yttrium gallium oxide YGa<sub>3</sub>O<sub>6</sub> [R3] | r2SCAN (remark: doubtful: it includes the strain energy of another functional's geometry) | formation energy -2.45 eV/atom
SrSnZrTiO<sub>6</sub> [F-43m] | PBE | formation energy -2.73 eV/atom
MoNbS<sub>2</sub>Se<sub>2</sub> [P3m1] | r2SCAN (remark: doubtful: it includes the strain energy of another functional's geometry) | formation energy -0.95 eV/atom
Ga<sub>4</sub>TeSe<sub>2</sub>S [R3m] | LDA (remark: doubtful: it includes the strain energy of another functional's geometry) | formation energy -0.51 eV/atom
PdNiAuZn [P4222] | PBEsol | formation energy -0.19 eV/atom
In<sub>4</sub>Ga<sub>4</sub>P<sub>5</sub>As<sub>3</sub> [Cm], 50% unlike-species pairs, Cm ordering | PET-MAD-S 1.6 (machine-learned potential) | formation energy -0.40 eV/atom
Ga<sub>6</sub>P<sub>5</sub>As [Cm] | PET-OMAD-S (machine-learned potential) | formation energy -0.38 eV/atom
SbNbAs2I2 [Imm2, No. 44] | PBEsol | formation energy -0.20 eV/atom
strontium calcium iron arsenide SrCa<sub>2</sub>Fe<sub>6</sub>As<sub>6</sub> [C2/m] | PBE | formation energy -0.53 eV/atom
In<sub>4</sub>AlBN<sub>6</sub> [P3m1] | PET-OMat-S (machine-learned potential) | formation energy -0.08 eV/atom
vanadium molybdenum silicide VMoSi<sub>4</sub> [C2/m] | AM05 (remark: doubtful: it includes the strain energy of another functional's geometry) | formation energy -0.64 eV/atom
barium titanium ruthenium oxide Ba<sub>2</sub>TiRuO<sub>6</sub> [C2/m] | PBE | formation energy -2.29 eV/atom